r2SCAN predicts that n = 3 Ruddlesden–Popper Ti3Sr4O10 (remark: doubtful: two programs disagree under PBEsol) has a lowest optical phonon at the zone centre (negative if imaginary) of 37.51 cm⁻¹. HSE06 gives Zn2AlIn (P4/mmm, #123) (remark: doubtful) a mean Fermi velocity of 12.09 10⁵ m/s.